{"compound": "rhombohedral AlBN2", "space_group": "No. 160", "system": "biaxially strained by -1.5% in the (0001) plane", "method": "MS2", "directional harmonic mean hole mass ⟨1/mh*⟩⁻¹ [m0]": 0.863, "E_strained − E_unstrained [meV atom⁻¹]": 7.530, "average in-plane stress (tensile positive) [GPa]": -9.977}
{"compound": "cubic AlAs", "method": "PBE", "directional harmonic mean hole mass ⟨1/mh*⟩⁻¹ [m0]": 0.238}
{"compound": "rock salt SrTe", "system": "at 1 GPa", "method": "PBE", "directional harmonic mean hole mass ⟨1/mh*⟩⁻¹ [m0]": 0.352}
{"compound": "tetragonal MgZn2Se3", "space_group": "No. 119", "method": "LDA", "directional harmonic mean hole mass ⟨1/mh*⟩⁻¹ [m0]": 0.296, "isotropic shear modulus μ (Hill approximation) [GPa]": 24.08, "E_Hill [GPa]": 64.21, "elastic stiffness c11 [GPa]": 106.0, "elastic stiffness c12 [GPa]": 32.20}